Simulation summary

reaction Mo((CH3)3CN)2(N(CH3)2)2* → Mo((CH3)3CN)2(N(CH3)2)* + N(CH3)2* on Mo(110) precovered with 24.0 B per nm², slab cell with a surface area of 1.75 nm²
functional: harmonic transition-state theory on optB88-vdW//rev-vdW-DF2
remark: the same calculation in rev-vdW-DF2 missed its lab check on clean surfaces' barriers; the search may have missed a lower arrangement of the layer; may be too fast, as any rise to the separated fragments isn't counted
log10 of the rate constant of the forward reaction in s⁻¹ at 200 °C: 8.8
log10 of the rate constant of the forward reaction in s⁻¹ at 300 °C: 9.6
log10 of the rate constant of the forward reaction in s⁻¹ at 400 °C: 10.1
log10 of the reactive sticking probability at 300 °C: 0.0

reaction cyclo[CH2CH2CH2CH2CH2CH]* → cyclo[CH2CH2CH2CH2CHCH]* + H* on Mo/N-terminated β-Mo2N(001)
functional: harmonic transition-state theory on r2SCAN+rVV10//rev-vdW-DF2
remark: the same calculation in rev-vdW-DF2 missed its lab check on barriers
log10 of the rate constant of the forward reaction in s⁻¹ at 200 °C: 8.2
log10 of the rate constant of the forward reaction in s⁻¹ at 300 °C: 9.2
log10 of the rate constant of the forward reaction in s⁻¹ at 400 °C: 9.9
log10(k<sub>rev</sub>/s⁻¹) at 300 °C, per site at unit coverages: 6.8

SiH<sub>2</sub>OC(CH<sub>3</sub>)(CHC(CH<sub>3</sub>)(O))* → acac* + SiH<sub>2</sub>* on Ir(211), acac: acetylacetonate
functional: harmonic transition-state theory on r2SCAN+rVV10//rev-vdW-DF2
remark: the same calculation in rev-vdW-DF2 missed its lab check on barriers; a pose with a barely broken bond is lower; the saddle has no imaginary mode on a rigid slab; the barrier may be too low, as DFT didn't follow the whole path
log10 of the rate constant of the forward reaction in s⁻¹ at 200 °C: 6.0
log10 of the rate constant of the forward reaction in s⁻¹ at 300 °C: 7.2
log10 of the rate constant of the forward reaction in s⁻¹ at 400 °C: 8.0

Al(N(CH3)2)2(ad) + RhCl(PF3)2(ad) → Al(N(CH3)2)2Cl(ad) + Rh(PF3)2(ad) on RhAl(110) (Al/Rh-terminated)
functional: harmonic transition-state theory on rev-vdW-DF2
remark: this method missed its lab check on barriers; only an estimate, as no saddle converged; further bonds break past the saddle
log10 of the forward rate coefficient in s⁻¹ per surface site at 200 °C, for unit coverages of the reactants: 0.7
log10 of the forward rate coefficient in s⁻¹ per surface site at 300 °C, for unit coverages of the reactants: 2.9
log10 of the forward rate coefficient in s⁻¹ per surface site at 400 °C, for unit coverages of the reactants: 4.4
log10(k<sub>rev</sub>/s⁻¹) at 300 °C, per site at unit coverages: -5.4

reaction Si2Cl6* → 2 SiCl3* on Ni-terminated δ-Ni2Si(100) (axes b < a < c)
functional: harmonic transition-state theory on optB88-vdW//rev-vdW-DF2
remark: the same calculation in rev-vdW-DF2 missed its lab check on barriers; only an estimate, as no saddle converged
log10 of the rate constant of the forward reaction in s⁻¹ at 200 °C: 9.1
log10 of the rate constant of the forward reaction in s⁻¹ at 300 °C: 9.8
log10 of the rate constant of the forward reaction in s⁻¹ at 400 °C: 10.2
log10(k<sub>rev</sub>/s⁻¹) at 300 °C, per site at unit coverages: -7.7
log10 of the reactive sticking probability at 300 °C: 0.0

the reaction CH2C(O)O* → CH2* + CO2* on Co(0001)
functional: harmonic transition-state theory on rev-vdW-DF2
remark: this method missed its lab check on barriers
log10 of the rate constant of the forward reaction in s⁻¹ at 200 °C: 6.7
log10 of the rate constant of the forward reaction in s⁻¹ at 300 °C: 7.9
log10 of the rate constant of the forward reaction in s⁻¹ at 400 °C: 8.7
log10(k<sub>rev</sub>/s⁻¹) at 300 °C, per site at unit coverages: 7.2

NH<sub>2</sub>* dissociation to NH* and H* on C54-phase TiSi<sub>2</sub>(131) with mixed Si/Ti termination (indexed with a < b < c)
functional: harmonic transition-state theory on optB88-vdW//rev-vdW-DF2
remark: the same calculation in rev-vdW-DF2 missed its lab check on barriers
log10 of the rate constant of the forward reaction in s⁻¹ at 200 °C: 2.7
log10 of the rate constant of the forward reaction in s⁻¹ at 300 °C: 4.5
log10 of the rate constant of the forward reaction in s⁻¹ at 400 °C: 5.8
log10(k<sub>rev</sub>/s⁻¹) at 300 °C, per site at unit coverages: -0.2

dissociation of adsorbed CH<sub>2</sub>CHCCH into CH<sub>2</sub>CHCC* and H* on Al-terminated Al<sub>3</sub>Ta(110)
functional: harmonic transition-state theory on r2SCAN+rVV10//rev-vdW-DF2
remark: the same calculation in rev-vdW-DF2 missed its lab check on barriers
log10 of the rate constant of the forward reaction in s⁻¹ at 200 °C: 1.5
log10 of the rate constant of the forward reaction in s⁻¹ at 300 °C: 3.6
log10 of the rate constant of the forward reaction in s⁻¹ at 400 °C: 5.1
log10(k<sub>rev</sub>/s⁻¹) at 300 °C, per site at unit coverages: 4.9
log10 of the reactive sticking probability at 300 °C: 0.0